Simulation summary

interstitial H near the interface of Al2O3 on As-terminated In0.5Ga0.5As(001), In0.5Ga0.5As side, 1.2 Å from interface 2, where Al2O3 meets the lower As-terminated (001) surface of In0.5Ga0.5As, binds to 1 As in charge state +1 and to 1 As in charge state -1 / HISS (remark: one site in one model; shallow levels aren't counted; includes a wider rearrangement of the stack) / q(EF = E_VBM), In0.5Ga0.5As 1 e / stable charge state at the CBM of In0.5Ga0.5As -1 e